DFT results

## InGaZnO4 in the amorphous state, Zn atom (bonded to 4 O; 2.69 Å from the defect) at interstitial H (charge +1; as a hydroxyl; nearest metals Ga at 2.3 Å, In at 2.6 Å, Ga at 2.6 Å, Zn at 2.7 Å and Ga at 2.9 Å)
r2SCAN meta-GGA results
remark: such values missed their lab check; a learned potential made the glass; the sign means little, as η is near 1
quadrupole coupling C_Q of ⁶⁷Zn: 21.0 MHz
field-gradient asymmetry η: 0.96